MACE-MPA-0+D3(BJ) (machine-learned potential) predicts that a neutral Mg-site vacancy (site 2 of 2) in tetragonal ZnMgO2 (P-421m, #113) (32 atoms per supercell, pure elements as reference) has an E_form of 7.23 eV.
PBEsol predicts that a neutral Cr-site vacancy (next to 8 Cr) in tetragonal Cr3V (P4/mmm, #123) (32-atom supercell, Cr-rich conditions) has an E_form of 3.96 eV.
PBEsol gives a neutral Fe-on-Ni antisite in tetragonal Ni2CoFe (P4/mmm, #123) (32 atoms per supercell, pure elements as reference) an E_form of 0.31 eV.
vdW-DF-C09 gives a neutral P-site vacancy (site 2 of 4) in monoclinic Ga6P4AsSb (Pm, #6) (24 atoms per supercell, pure elements as reference) (remark: doubtful: it includes the strain energy of another functional's geometry) an E_form of 2.54 eV.
WC predicts that a neutral Pt vacancy in TaPt2 (Immm) (27-atom cell, Ta-rich) (remark: doubtful: it includes the strain energy of another functional's geometry) has an E_form of 1.74 eV.
rVV10 predicts that a neutral Se-site vacancy (site 6 of 7) in monoclinic MoW3SSe7 (Pm, #6) (24 atoms per supercell, pure elements as reference) has an E_form of 2.76 eV.
PET-OMat-S (machine-learned potential) predicts that a neutral Mg-on-Sb antisite (site 3 of 3) in MgLa2Ni3Sb4 (P-4m2) (30-atom cell, from the pure elements) has an E_form of 1.94 eV.
PBEsol gives a neutral N-site vacancy (next to 4 Ti and 2 Zr) in tetragonal ZrTi2CrN4 (P4/mmm, #123) (32 atoms per supercell, pure elements as reference) an E_form of 3.03 eV.
PET-OMAD-S (machine-learned potential) predicts that a neutral Hg-site vacancy in trigonal BiHgAs (P3m1, #156) (27 atoms per supercell, pure elements as reference) has an E_form of 0.28 eV.
r2SCAN gives a neutral P-on-Al antisite (site 1 of 2) in monoclinic Al2GaIn3P6 (Pm, #6) (24 atoms per supercell, pure elements as reference) an E_form of 3.43 eV.
LDA predicts that a neutral In-on-Y antisite in trigonal In3AgAuPtY3 (P3, #143) (27 atoms per supercell, pure elements as reference) (remark: doubtful: it includes the strain energy of another functional's geometry) has an E_form of 2.18 eV.
PBEsol gives a neutral Ge-on-Au antisite (next to 1 Au and 2 Ge) in orthorhombic Au3Ba2Ge (Pmm2, #25) (24 atoms per supercell, pure elements as reference) an E_form of 0.16 eV.
HSE06 gives a neutral Ar interstitial in tetragonal Cu4PdSr2Sb3 (P-4m2, #115) (30 atoms per supercell, pure elements as reference) (remark: doubtful: it includes the strain energy of another functional's geometry) an E_form of 4.00 eV.
r2SCAN predicts that a neutral Xe interstitial in hexagonal Al3Pd5 (P63/mcm, #193) (32-atom supercell, Al-rich conditions) has an E_form of 7.00 eV.
HSE06+D3(BJ) predicts that a neutral Se-site vacancy (site 8 of 8) in trigonal Sn2TiZrSe8 (P3m1, #156) (48 atoms per supercell, pure elements as reference) (remark: doubtful: it includes the strain energy of another functional's geometry) has an E_form of 4.20 eV.
r2SCAN gives a neutral Ge vacancy in La5Co2Ge (Fmmm) (32-atom cell, from the pure elements) an E_form of 2.54 eV.
PBEsol gives a neutral Ge-site vacancy (site 11 of 12) in trigonal SnGe12Si3 (P3m1, #156) (64 atoms per supercell, pure elements as reference) (remark: doubtful) an E_form of 2.19 eV.
LDA gives a neutral Se-on-S antisite (site 3 of 3) in monoclinic Ge8S3Se4Te (Pm, #6) (32 atoms per supercell, pure elements as reference) (remark: doubtful: it includes the strain energy of another functional's geometry) an E_form of 0.22 eV.
HSE06 gives a neutral Rh vacancy (site 2 of 2) in MgRh2Ni (I-4m2) (32-atom cell, from the pure elements) (remark: doubtful: it includes the strain energy of another functional's geometry) an E_form of 1.53 eV.
PET-OMat-S (machine-learned potential) gives a neutral C-site vacancy in rhombohedral GaHf2C (R-3m, #166) (28 atoms per supercell, pure elements as reference) an E_form of 3.18 eV.
r2SCAN gives a neutral Al-on-Cu antisite in orthorhombic Al2CuAg2 (Imm2, #44) (35 atoms per supercell, pure elements as reference) (remark: doubtful) an E_form of 0.01 eV.
SCAN+rVV10 predicts that a neutral Cu interstitial in monoclinic Bi3SbSTe5 (Cm, #8) (30 atoms per supercell, pure elements as reference) (remark: doubtful: it includes the strain energy of another functional's geometry) has an E_form of 0.80 eV.
HSE06 gives a neutral Ag-on-Cu antisite in Ag4Cu (I4/mmm) (25-atom cell, Cu-rich) (remark: doubtful: it includes the strain energy of another functional's geometry) an E_form of 0.06 eV.
HSE06+D3(BJ) gives a neutral S-site vacancy (1-fold site) in monoclinic AlPS4 (C2/m, #12) (48 atoms per supercell, pure elements as reference) (remark: doubtful: it includes the strain energy of another functional's geometry) an E_form of 2.42 eV.
PET-OMat-S+D3(BJ) (machine-learned potential) gives a neutral Mg-site vacancy (site 2 of 4) in monoclinic Zn3CdMg4O8 (Pm, #6) (32 atoms per supercell, pure elements as reference) an E_form of 8.25 eV.
rVV10 predicts that a neutral Te-site vacancy (site 2 of 4) in trigonal ZrHf2Se2Te4 (P3m1, #156) (36 atoms per supercell, pure elements as reference) has an E_form of 3.10 eV.
r2SCAN gives a neutral Sr-site vacancy in trigonal Zn2Ag2SrBa (P-3m1, #164) (24 atoms per supercell, pure elements as reference) an E_form of 2.55 eV.
PET-OMat-S (machine-learned potential) gives a neutral As-on-In antisite (site 5 of 6) in In6GaAs5Sb2 (Cm) (42-atom cell, from the pure elements) an E_form of 1.40 eV.
r2SCAN predicts that a neutral H interstitial in CdHg3Te4 (R3m) (32-atom cell, from the pure elements) (remark: doubtful) has an E_form of 1.26 eV.
optPBE-vdW gives a neutral Rh-on-Ir antisite in orthorhombic Rh3Ir (Pmmm, #47) (32-atom supercell, Ir-rich conditions) (remark: doubtful: it includes the strain energy of another functional's geometry) an E_form of 0.01 eV.
optB88-vdW predicts that a neutral H interstitial in Mg2Ir5CoB2 (P4/mbm) (40-atom cell, from the pure elements) (remark: doubtful: it includes the strain energy of another functional's geometry) has an E_form of 0.30 eV.
r2SCAN+rVV10 predicts that a neutral Cu vacancy (8-fold site) in MgCu5 (P6/mmm) (36-atom cell, Cu-rich) has an E_form of 1.02 eV.